Computed values

Q: What does GGA-PBEsol give for Cd₂S₃SeSn₂ in Cm?
A: The ⟨d_NN⟩ (Cd site, 6-fold coordination) is 2.779 Å.